Computed values

Task: estimate the r2SCAN result for AuBiOTe in Cmme.
Answer: density ρ 10.45 g cm⁻³, mean distance to the closest neighbouring atom 2.524 Å, cell parameter a 5.747 Å, unit-cell edge length b 5.804 Å, lattice constant c 10.47 Å and mean distance d_avg of the 2 nearest atoms from the Te site 2.676 Å

Q: What does r2SCAN give for ZnGaSbS in Cm, No. 8?
A: The density ρ is 4.909 g cm⁻³, the mean distance to the closest neighbouring atom is 2.435 Å and the mean bond length at the Sb site for 4-fold coordination is 2.578 Å.

Task: estimate the r²SCAN+D3(BJ) result for HfZrPt2Se4Te4 in Cm, No. 8.
Answer: density ρ 7.969 g cm⁻³, mean distance to the closest neighbouring atom 2.668 Å, cell parameter a 24.86 Å, unit-cell edge length b 3.866 Å, lattice constant c 6.690 Å and ∠(a, c) of the conventional cell 105.6 °

Q: What does r2SCAN give for LiCu2Ni in P4/mmm?
A: The density ρ is 7.199 g cm⁻³, the mean distance to the closest neighbouring atom is 2.495 Å, the mean bond length at the Cu site for 12-fold coordination is 2.505 Å and the mean bond length at the Ni site for 12-fold coordination is 2.505 Å.

Task: estimate the r2SCAN result for Hf2CuNi3Al2 in P-4m2, No. 115.
Answer: density ρ 9.656 g cm⁻³, mean distance to the closest neighbouring atom 2.620 Å, cell parameter a 4.290 Å, lattice constant c 6.079 Å and mean distance d_avg of the 8 nearest atoms from the Cu site 2.639 Å

Task: estimate the r2SCAN result for WNb in P21/m.
Answer: density ρ 13.70 g cm⁻³, mean distance to the closest neighbouring atom 2.770 Å, cell parameter a 2.786 Å, unit-cell edge length b 4.545 Å, lattice constant c 5.376 Å and ∠(a, c) of the conventional cell 99.82 °

Q: What does r2SCAN give for NbNi2Cu in P4/mmm, No. 123?
A: The density ρ is 8.970 g cm⁻³, the mean distance to the closest neighbouring atom is 2.544 Å, the cell parameter a is 4.164 Å, the lattice constant c is 2.924 Å and the mean distance d_avg of the 12 nearest atoms from the Ni site is 2.674 Å.

Q: What does r2SCAN give for Ag2CdGeS2Te2 in Fmm2, No. 42?
A: The density ρ is 5.464 g cm⁻³, the mean distance to the closest neighbouring atom is 2.463 Å, the cell parameter a is 8.299 Å, the unit-cell edge length b is 8.723 Å, the lattice constant c is 12.09 Å and the mean distance d_avg of the 2 nearest atoms from the Ge site is 2.275 Å.

Q: What does rVV10 give for SnSeTe in P-3m1, No. 164?
A: The density ρ is 6.152 g cm⁻³, the mean distance to the closest neighbouring atom is 2.988 Å, the cell parameter a is 4.256 Å, the lattice constant c is 11.19 Å and the mean distance d_avg of the 6 nearest atoms from the Sn site is 2.988 Å.

Q: What does HSE06 give for PtZnSi4N4 in P4_2/mcm, No. 132?
A: The density ρ is 2.414 g cm⁻³, the mean distance to the closest neighbouring atom is 1.659 Å, the cell parameter a is 6.346 Å, the lattice constant c is 14.65 Å and the avg. 1NN shell distance (Si site) is 1.540 Å.

Task: estimate the r2SCAN result for BeZn2Te3 in P3m1, No. 156.
Answer: density ρ 5.436 g cm⁻³, mean distance to the closest neighbouring atom 2.547 Å, cell parameter a 4.219 Å, lattice constant c 10.35 Å and mean distance d_avg of the 4 nearest atoms from the Te site 2.587 Å

Task: estimate the r2SCAN result for Al2Si2O7 in C2/m.
Answer: density ρ 3.430 g cm⁻³, mean distance to the closest neighbouring atom 1.664 Å, cell parameter a 6.014 Å, unit-cell edge length b 7.962 Å, lattice constant c 4.631 Å and ∠(a, c) of the conventional cell 104.1 °
In experiments on Al2Si2O7 (metakaolinite), the density is 2.6 g/cm³ (298 K).